Computed values

[B3LYP-D4/C-PCM] fourth transition state in the aqueous cleavage of the Hf-O bond of Hf(OH)3-OAl(OH)2(H2O) (a cluster model of doped or mixed HfO2) by H2O2 (keeping its O-O bond), 3 further explicit waters, etchant at 1 mol/L, a path on which the metal first binds the new group; at this point: Hf-O breaks: r(Hf–O_leaving) = 3.254 Å, imaginary frequency magnitude = 76 1/cm
[B3LYP-D4/C-PCM] first intermediate of Hf–O bond scission in Hf(OH)2F-OHf(OH)3 (HfO2 cluster model) by H3PO4 in water, 3 further explicit waters, etchant at 1 mol/L, a path on which the metal first binds the new group; at this point: with the bond whole and a new group other than water on the metal: r(Hf–O_leaving) = 2.138 Å
[B3LYP-D4/C-PCM] third intermediate in the aqueous cleavage of the Hf-O bond of Hf(OH)3-OHf(OH)3 (a cluster model of HfO2) by H2O2 (keeping its O-O bond), 3 further explicit waters, etchant at 1 mol/L, a path on which the metal first binds the new group; at this point: with the bond whole and a new group other than water on the metal: r(Hf–O_leaving) = 2.185 Å
[ωB97X-D3(BJ)] the gas-phase reaction Hf(CH3O)3Cp + cyclo[OSiH2OSiH2] → Hf(OSiH2OSiH2OCH3)(CH3O)2Cp, second reactant: a molecular model of a siloxane ring of two Si; surface modeled: silica: length of the reacting Hf–O bond in the first reactant = 1.94 Å, Mayer bond order in reactant 1 of the Hf–O bond involved in the reaction = 1.02, Hirshfeld stockholder charge of the first reactant's hafnium atom = 0.73 e, R_Si–O (reacting bond in reactant 2) = 1.68 Å, Mayer bond order of the second reactant's reacting silicon–oxygen bond = 1.06, partial atomic charge (Hirshfeld) on the reacting silicon of the second reactant = 0.5 e
[B3LYP-D4/C-PCM] third transition state in the aqueous cleavage of the Hf-O bond of HfF3-OSi(OH)3 (a cluster model of a silicate of Hf) by H3PO4, 3 further explicit waters, etchant at 1 mol/L, a path on which the metal first binds the new group; at this point: H transfer: r(Hf–O_leaving) = 2.226 Å, imaginary frequency magnitude = 523 1/cm
[ωB97X-D3(BJ)] gaseous HfOBr⁻, singlet, anion of: bromooxohafnium: d(Hf–O) = 1.765 Å, d(Hf–Br) = 2.602 Å, angle Br-Hf-O = 118 degrees
[ωB97X-D3(BJ)] transition state of the gas-phase reaction Hf(CH3O)3Cp + HOSiH2OSiH2OH → Hf(OSiH2OSiH2OH)(CH3O)2Cp + CH3OH, singlet path; path: direct proton transfer from the second OH; second reactant: a molecular model of a pair of neighbouring silanols; surface modeled: silica: breaking Hf–O bond length = 2.24 Å, bond order (Mayer) of the Hf–O bond undergoing cleavage = 0.51, H-O distance (shorter breaking bond) = 1.00 Å, H-O Mayer bond order (shorter breaking bond) = 0.79, H-O distance (longer breaking bond) = 1.10 Å, H-O Mayer bond order (longer breaking bond) = 0.59
[ωB97X-D3(BJ)] gaseous Hf(OH)4, name: tetrahydroxohafnium: central atom–ligand distance d(Hf–O) = 1.939 Å, smallest O–Hf–O valence angle = 109 degrees, largest O–Hf–O bond angle = 110 degrees
[B3LYP-D4/C-PCM] transition state in the aqueous cleavage of the Hf-O bond of Hf(OH)3-OSi(OH)3 (a cluster model of a silicate of Hf) by water, 3 further explicit waters, in pure water, hydrolysis; at this point: Hf-O breaks: r(Hf–O_leaving) = 3.164 Å, imaginary frequency magnitude = 65 1/cm
[B3LYP-D4/C-PCM] transition state in the aqueous cleavage of the Hf-O bond of Hf(OH)3-OY(OH)2(H2O) (a cluster model of doped or mixed HfO2) by water, 3 further explicit waters, in pure water, hydrolysis; at this point: Hf-O breaks: r(Hf–O_leaving) = 3.273 Å, imaginary frequency magnitude = 91 1/cm
[B3LYP-D4/C-PCM] second intermediate in the aqueous cleavage of the Hf-O bond of HfF3-OSi(OH)3 (a cluster model of a silicate of Hf) by F⁻, 3 further explicit waters, etchant at 1 mol/L, a path on which the metal first binds the new group; at this point: with the bond whole and a new group other than water on the metal: r(Hf–O_leaving) = 2.326 Å
[ωB97X-D3(BJ)] the gas-phase reaction Hf(CH3O)3Cp + B(OH)(OSiH3)2 → Hf(OB(OSiH3)2)(CH3O)2Cp + CH3OH, second reactant: a molecular model of boron's hydroxyl; surface modeled: silica: d(Hf–O) of the new bond in the first product = 1.98 Å, MBO of the newly formed Hf–O bond in product 1 = 0.86, Hirshfeld stockholder charge on the first product's hafnium atom = 0.74 e, H-O bond length in the second product (bond formed by the reaction) = 0.96 Å, Mayer bond order between the newly bonded H and O atoms in the second product = 0.98
[B3LYP-D4/C-PCM] first intermediate in the aqueous cleavage of the Hf-O bond of Hf(OH)3-OTi(OH)3 (a cluster model of doped or mixed HfO2) by HF2⁻, 3 further explicit waters, etchant at 1 mol/L, a path on which the metal first binds the new group; at this point: with the bond whole and a new group other than water on the metal: r(Hf–O_leaving) = 2.107 Å, internuclear separation R(Hf–F) of the new bond = 2.002 Å, entering group–reaction centre–leaving group bond angle = 91 degrees
[B3LYP-D4/C-PCM] the first transition state in the aqueous cleavage of the Hf-O bond of Hf(OH)3-OTi(OH)3 (a cluster model of doped or mixed HfO2) by HF, 3 further explicit waters, etchant at 1 mol/L, a path on which the metal first binds the new group; at this point: Hf-F forms: r(Hf–O_leaving) = 2.082 Å, imaginary frequency magnitude = 120 1/cm, length of the forming Hf–F bond = 2.810 Å, bond angle between the attacking and departing groups = 80 degrees
[ωB97X-D3(BJ)] product complex of the gas-phase reaction Hf(CH3O)3Cp + SiF(OH)(OSiH3)2 → Hf(OSiF(OSiH3)2)(CH3O)2Cp + CH3OH, singlet; second reactant: a molecular model of a silanol beside a fluoride; surface modeled: silica: Hf-O bond length (bond that breaks during the reaction) = 2.38 Å, Mayer bond order of the reaction's scissile Hf–O bond = 0.34, H-O bond length (bond that breaks during the reaction) = 1.97 Å, Mayer bond order of the reaction's scissile H–O bond = 0.04, Hf–O separation for the bond created by the reaction = 2.05 Å, Mayer bond order of the new Hf–O bond made by the reaction = 0.71
[ωB97X-D3(BJ)] gas-phase reaction Hf(CH3O)3Cp + HOSiH2OSiH2OH → Hf(OSiH2OSiH2OH)(CH3O)3 + CpH, second reactant: a molecular model of a pair of neighbouring silanols; surface modeled: silica (remark: the new group bends back onto the metal, which a surface may not allow): d(Hf–O) of the new bond in the first product = 2.00 Å, MBO of the newly formed Hf–O bond in product 1 = 0.86, d(H–O) of the new bond in the first product = 0.98 Å, MBO of the newly formed H–O bond in product 1 = 0.87, Hirshfeld stockholder charge on the first product's hafnium atom = 0.84 e
[ωB97X-D3(BJ)] gaseous HfOCl2⁻, doublet, anion of: dichlorooxohafnium: d(Hf–O) = 1.776 Å, central atom–ligand distance d(Hf–Cl) = 2.445 Å, ∠Cl–Hf–Cl = 120 degrees, angle Cl-Hf-O = 114 degrees
[ωB97X-D3(BJ)] transition state of the gas-phase reaction Hf(CH3O)(MeCp)2(CH3) + cyclo[NHSiH2NHSiH2] → Hf(NHSiH2NHSiH2OCH3)(MeCp)2(CH3), singlet path, step 1 of 2; second reactant: a molecular model of a silazane ring of two Si; surface modeled: silicon nitride: Hf-O bond length (bond that breaks during the reaction) = 2.04 Å, Mayer bond order of the reaction's scissile Hf–O bond = 0.74, Si-N bond length (bond that breaks during the reaction) = 1.76 Å, Mayer bond order of the reaction's scissile Si–N bond = 0.99, Hf–N separation for the bond created by the reaction = 3.29 Å, Mayer bond order of the new Hf–N bond made by the reaction = 0.14
[B3LYP-D4/C-PCM] the second intermediate in the aqueous cleavage of the Hf-O bond of Hf(OH)3-OSi(OH)3 (a cluster model of a silicate of Hf) by F⁻, 3 further explicit waters, etchant at 1 mol/L, a path on which the metal first binds the new group; at this point: with the bond whole and a new group other than water on the metal: r(Hf–O_leaving) = 2.428 Å, internuclear separation R(Hf–F) of the new bond = 2.027 Å, entering group–reaction centre–leaving group bond angle = 82 degrees
[B3LYP-D4/C-PCM] second intermediate in the aqueous cleavage of the Hf-O bond of Hf(OH)3-OHf(OH)3 (a cluster model of HfO2) by F⁻, 1 further explicit water, etchant at 1 mol/L, a path on which the metal first binds the new group; at this point: with the bond whole and a new group other than water on the metal: r(Hf–O_leaving) = 2.160 Å, internuclear separation R(Hf–F) of the new bond = 2.010 Å, entering group–reaction centre–leaving group bond angle = 178 degrees
[ωB97X-D3(BJ)] the reactant complex of the gas-phase reaction Hf(CH3O)3Cp + Si(O)(OSiH3)2 → Hf(OSi(OCH3)(OSiH3)2)(CH3O)2Cp, singlet; second reactant: a molecular model of a silanone, which is an Si=O; surface modeled: silica: Hf-O bond length (bond that breaks during the reaction) = 2.20 Å, Mayer bond order of the reaction's scissile Hf–O bond = 0.39, Hf–O separation for the bond created by the reaction = 4.32 Å, Mayer bond order of the new Hf–O bond made by the reaction = 0.00, Si–O separation for the bond created by the reaction = 1.72 Å, Mayer bond order of the new Si–O bond made by the reaction = 0.81
[ωB97X-D3(BJ)] gas-phase reaction HfCp2Cl2 + HOSiH2OSiH2OH → Hf(OSiH2OSiH2OH)CpCl2 + CpH, second reactant: a molecular model of a pair of neighbouring silanols; surface modeled: silica: d(Hf–O) of the new bond in the first product = 1.93 Å, MBO of the newly formed Hf–O bond in product 1 = 1.03, Hirshfeld stockholder charge on the first product's hafnium atom = 0.64 e, H-C bond length in the second product (bond formed by the reaction) = 1.11 Å, Mayer bond order between the newly bonded H and C atoms in the second product = 0.92
[ωB97X-D3(BJ)] post-reaction complex for the gas-phase ligand metathesis Hf(CH3O)4 + Si2H6 → HfH(CH3O)3 + CH3OSiH2SiH3, singlet: Hf-O bond length (bond that breaks during the reaction) = 2.22 Å, Mayer bond order of the reaction's scissile Hf–O bond = 0.36, Si-H bond length (bond that breaks during the reaction) = 4.24 Å, Mayer bond order of the reaction's scissile Si–H bond = 0.00, Hf–H separation for the bond created by the reaction = 1.88 Å, Mayer bond order of the new Hf–H bond made by the reaction = 0.97
[B3LYP-D4/C-PCM] third transition state in the aqueous cleavage of the Hf-O bond of HfF3-OSi(OH)3 (a cluster model of a silicate of Hf) by HF2⁻, 3 further explicit waters, etchant at 1 mol/L, a path on which the metal first binds the new group; at this point: Hf-O breaks: r(Hf–O_leaving) = 2.982 Å, imaginary frequency magnitude = 131 1/cm